DFT results

| Crystal | System | Theory | Remark | Result |
|---|---|---|---|---|
| hydroxylated β-Ga<sub>2</sub>O<sub>3</sub>(010) at a terminal OH coverage of 5.8 nm⁻² and a bridging OH coverage of 5.8 nm⁻² | C atom (in C2H6Al; bonded to 3 H and Al; C-Al 1.99 Å) of the adsorbed product of the step O-H* + AlMe3 → O-AlMe2* + CH4, coverage 0.73 per nm² | HSE06 ΔSCF on r2SCAN+rVV10 geometries | its lab check passed, but had no case like this; the product may have lower forms | binding energy E<sub>b</sub> of the carbon 1s level with respect to the vacuum level of the surface without adsorbates (calibrated to one measured line) 287.97 eV |
| low-cristobalite SiO<sub>2</sub> (101) facet carrying trimethylsilyloxy groups at 2.4/nm² and OH at 2.4/nm² | C atom (in a molecule with no bond to the surface; bonded to 2 H, N and C; one of 4 alike) of intact adsorbed Hf(NEtMe)4, coverage 0.61 per nm² | HSE06 ΔSCF on r2SCAN+rVV10 geometries | its lab check passed, but had no case like this; one of several forms of this termination | binding energy E<sub>b</sub> of the carbon 1s level with respect to the vacuum level of the surface without adsorbates (calibrated to one measured line) 290.21 eV |
| uncovered (110) face of tantalum | C atom (in C8H13Pt; bonded to 3 H and Pt) of reacted Pt(MeCp)Me3 (split into C8H13Pt (on Ta) and CH3 (on Ta)), coverage 0.81 per nm² | RPBE ΔSCF on r2SCAN+rVV10 geometries | its lab check passed, but had no case like this; other products may be lower | binding energy of the C 1s photoemission line (zero at the Fermi level, calibrated using one measured line) 283.37 eV |
| uncovered (110) face of molybdenum | C atom (in CH3Al; bonded to 3 H and Al) of reacted AlMeCl2 (split into CH3Al (on Mo) and 2 × Cl (on Mo)), coverage 0.89 per nm² | PBEsol ΔSCF on r2SCAN+rVV10 geometries | its lab check passed, but had no case like this; other products may be lower; a charge-transfer final state, so the main line may lie higher | binding energy of the C 1s photoemission line (zero at the Fermi level, calibrated using one measured line) 283.46 eV |
| hydroxylated w-ZnO(0001) with a bridging OH coverage of 5.6 nm⁻² | C atom (in C8H21N2Sn; bonded to 3 H and C; one of 3 alike) of the adsorbed product of the step O-H* + Sn(tBu)(NMe2)3 → O-Sn(tBu)(NMe2)2* + HNMe2, coverage 0.92 per nm² | PBEsol ΔSCF on r2SCAN+rVV10 geometries | its lab check passed, but had no case like this; the slab has an unscreened polarization field; the slab's own field lowers the top's lines by roughly 0.2 eV against the substrate's; the product may have lower forms | binding energy E<sub>b</sub> of the carbon 1s level with respect to the vacuum level of the surface without adsorbates (calibrated to one measured line) 288.40 eV |
| Si(100)-p(2×2) (clean, buckled dimers) | C atom (in C8H21N2Si; bonded to N and 3 C; C-N 1.48 Å, C-C 1.53 Å) of reacted SiH2(NHtBu)2 (split into C8H21N2Si (on Si) and H (on Si)), coverage 0.42 per nm² | HSE06 ΔSCF on r2SCAN+rVV10 geometries | its lab check passed, but had no case like this; other products may be lower | binding energy E<sub>b</sub> of the carbon 1s level with respect to the vacuum level of the surface without adsorbates (calibrated to one measured line) 291.63 eV |
| bare (0001) β-Si<sub>3</sub>N<sub>4</sub> | C atom (bonded to 3 H and C; C-C 1.52 Å) of intact adsorbed Ru(EtCp)2, coverage 0.67 per nm² | r2SCAN ΔSCF on r2SCAN+rVV10 geometries | its lab check passed, but had no case like this; the surface is metastable, as it has a lower form; partly dissociated, with a bond stretched by over 18% | binding energy E<sub>b</sub> of the carbon 1s level with respect to the vacuum level of the surface without adsorbates (calibrated to one measured line) 291.51 eV |
| clean (-111) face of HfO<sub>2</sub> in the monoclinic phase | C atom (bonded to 3 H and Al) of intact adsorbed AlMe2(OiPr), coverage 0.76 per nm² | r2SCAN ΔSCF on r2SCAN+rVV10 geometries | its lab check passed, but had no case like this | binding energy E<sub>b</sub> of the carbon 1s level with respect to the vacuum level of the surface without adsorbates (calibrated to one measured line) 288.50 eV |
| amorphous Al2O3 with 7.2 OH per nm² | C atom (in a molecule with no bond to the surface; bonded to 2 H and 2 C) of intact adsorbed (2,4-dimethylpentadienyl)(ethylcyclopentadienyl)ruthenium, coverage 0.90 per nm² | PBEsol ΔSCF on r2SCAN+rVV10 geometries | its lab check passed, but had no case like this; one small patch, and a learned potential made the glass; the surface is metastable, as it has a lower form | binding energy E<sub>b</sub> of the carbon 1s level with respect to the vacuum level of the surface without adsorbates (calibrated to one measured line) 289.93 eV |
| uncovered (111) face of aluminum | C atom (in C6H14N; bonded to 3 H and C; one of 4 alike) of the adsorbed product of the step SiH3(NiPr2) → SiH3* + NiPr2*, coverage 0.91 per nm² | PBEsol ΔSCF on r2SCAN+rVV10 geometries | its lab check passed, but had no case like this; the product may have lower forms | binding energy of the C 1s photoemission line (zero at the Fermi level, calibrated using one measured line) 284.65 eV |
| uncovered (111) face of rhodium | C atom (in C2H5N; bonded to 2 H and N, and to Rh of the surface) of the adsorbed product of the step NMe2* → MeN=CH2* + H* (earlier: NMe2 is adsorbed alone), coverage 1.01 per nm² | RPBE ΔSCF on r2SCAN+rVV10 geometries | its lab check passed, but had no case like this; the product may have lower forms | binding energy of the C 1s photoemission line (zero at the Fermi level, calibrated using one measured line) 284.08 eV |
| bare TiN(100) surface | C atom (in C3H8N; bonded to 2 H, N and C) of the adsorbed product of the step Zr(NEtMe)4 → Zr(NEtMe)3* + NEtMe*, coverage 0.86 per nm² | RPBE ΔSCF on r2SCAN+rVV10 geometries | its lab check passed, but had no case like this; the product may have lower forms; the hole is probably overscreened in this small cell | binding energy of the C 1s photoemission line (zero at the Fermi level, calibrated using one measured line) 286.32 eV |
| Ru(0001) with 1 ML of H in fcc sites | C atom (in a molecule with no bond to the surface; bonded to 3 H and C; one of 2 alike) of intact adsorbed AlMe2(OiPr), coverage 0.99 per nm² | PBEsol ΔSCF on r2SCAN+rVV10 geometries | its lab check passed, but had no case like this; at best metastable, as a reacted form is lower | binding energy of the C 1s photoemission line (zero at the Fermi level, calibrated using one measured line) 283.96 eV |
| uncovered (111) face of palladium | C atom (in C2H5Ga; bonded to 3 H and C) of reacted GaEt3 (split into C2H5Ga (on Pd) and 2 × C2H5 (on Pd)), coverage 0.95 per nm² | r2SCAN ΔSCF on r2SCAN+rVV10 geometries | its lab check passed, but had no case like this; other products may be lower; a charge-transfer final state, so the main line may lie higher | binding energy of the C 1s photoemission line (zero at the Fermi level, calibrated using one measured line) 284.68 eV |
| clean (-111) face of ZrO<sub>2</sub> in the monoclinic phase | C atom (bonded to 3 H and N; one of 2 alike) of intact adsorbed HNMe2, coverage 0.75 per nm² | PBEsol ΔSCF on r2SCAN+rVV10 geometries | its lab check passed, but had no case like this | binding energy E<sub>b</sub> of the carbon 1s level with respect to the vacuum level of the surface without adsorbates (calibrated to one measured line) 291.17 eV |
| amorphous InGaZnO<sub>4</sub> with 6.9 OH groups/nm² | C atom (bonded to 2 H, N and C; C-N 1.45 Å, C-C 1.53 Å; one of 2 alike) of intact adsorbed SiH2(NEt2)2, coverage 0.43 per nm² | PBEsol ΔSCF on r2SCAN+rVV10 geometries | its lab check passed, but had no case like this; one small patch, and a learned potential made the glass; the surface is metastable, as it has a lower form; at best metastable, as a reacted form is lower; a bond of the surface opens | binding energy E<sub>b</sub> of the carbon 1s level with respect to the vacuum level of the surface without adsorbates (calibrated to one measured line) 290.23 eV |
| bare h-La<sub>2</sub>O<sub>3</sub>(0001) | C atom (bonded to 3 H and N; one of 6 alike) of intact adsorbed HfCp(NMe2)3, coverage 0.83 per nm² | HSE06 ΔSCF on r2SCAN+rVV10 geometries | its lab check passed, but had no case like this; a little less sure, as it converged slowly | binding energy E<sub>b</sub> of the carbon 1s level with respect to the vacuum level of the surface without adsorbates (calibrated to one measured line) 290.21 eV |
| clean (010)-oriented NiSi surface (Pnma convention, b shorter than a and c) | C atom (bonded to O and Co, and to Si of the surface) of intact adsorbed dicobalt hexacarbonyl tert-butylacetylene, coverage 0.44 per nm² | r2SCAN ΔSCF on r2SCAN+rVV10 geometries | its lab check passed, but had no case like this; the thin slab distorts; the surface is metastable, as it has a lower form; partly dissociated, with a bond stretched by over 18%; a bond of the surface opens | binding energy of the C 1s photoemission line (zero at the Fermi level, calibrated using one measured line) 285.24 eV |
| amorphous Ta2O5 with 4.7 OH per nm² | C atom (bonded to 3 H and C) of intact adsorbed acetic acid, coverage 0.79 per nm² | HSE06 ΔSCF on r2SCAN+rVV10 geometries | its lab check passed, but had no case like this; one small patch, and a learned potential made the glass; the surface is metastable, as it has a lower form; at best metastable, as a reacted form is lower | binding energy E<sub>b</sub> of the carbon 1s level with respect to the vacuum level of the surface without adsorbates (calibrated to one measured line) 290.57 eV |
| bare Cu2O(111) | C atom (in C2H6Ga; bonded to 3 H and Ga; one of 2 alike) of reacted GaMe3 (split into C2H6Ga (on O) and CH3O (with O from the slab, with no bond to the surface)), coverage 0.81 per nm² | PBEsol ΔSCF on r2SCAN+rVV10 geometries | its lab check passed, but had no case like this; another termination may be more stable; the surface is metastable, as it has a lower form; includes a rearrangement of the slab; other products may be lower | binding energy E<sub>b</sub> of the carbon 1s level with respect to the vacuum level of the surface without adsorbates (calibrated to one measured line) 288.77 eV |
| fluorinated bixbyite Y2O3(111), with 3.1 bridging F per nm² | C atom (in C5HF6O2; bonded to 3 F and C; C-F 1.33 to 1.35 Å, C-C 1.54 Å) of reacted hexafluoroacetylacetone (enol) (split into C5HF6O2 (on Y) and H (on O)), coverage 0.52 per nm² | HSE06 ΔSCF on r2SCAN+rVV10 geometries | its lab check passed, but had no case like this; other products may be lower; less sure, as electrons probably drifted into a level that the hole pulls down | binding energy E<sub>b</sub> of the carbon 1s level with respect to the vacuum level of the surface without adsorbates (calibrated to one measured line) 297.77 eV |
| uncovered (110) face of tungsten | C atom (in C2H5; bonded to 3 H and C, and to W of the surface; one of 2 alike) of the adsorbed product of the step ZnEt* → Zn* + Et* (earlier: ZnEt2 dissociates at its bond to Et), coverage 0.88 per nm² | r2SCAN ΔSCF on r2SCAN+rVV10 geometries | its lab check passed, but had no case like this; the product may have lower forms | binding energy of the C 1s photoemission line (zero at the Fermi level, calibrated using one measured line) 285.12 eV |
| Ge(100)-p(2×2) (clean, buckled dimers) | C atom (bonded to 3 H and C) of intact adsorbed Pt(MeCp)Me3, coverage 0.78 per nm² | HSE06 ΔSCF on r2SCAN+rVV10 geometries | its lab check passed, but had no case like this; partly dissociated, with a bond stretched by over 18%; at best metastable, as a reacted form is lower | binding energy E<sub>b</sub> of the carbon 1s level with respect to the vacuum level of the surface without adsorbates (calibrated to one measured line) 289.82 eV |
| bare MgO(100) surface | C atom (bonded to 2 F and C, and to O of the surface) of intact adsorbed hexafluorobutadiene, coverage 0.71 per nm² | r2SCAN ΔSCF on r2SCAN+rVV10 geometries | its lab check passed, but had no case like this; at best metastable, as a reacted form is lower; less sure, as electrons probably drifted into a level that the hole pulls down | binding energy E<sub>b</sub> of the carbon 1s level with respect to the vacuum level of the surface without adsorbates (calibrated to one measured line) 295.27 eV |